At the DFT-PBEsol level, a neutral La vacancy (8-fold site) in La3YGa4 (P4/mmm) (32-atom cell) shows a N(E) within ~0.4 eV of E_F of 0.680 states/eV per atom.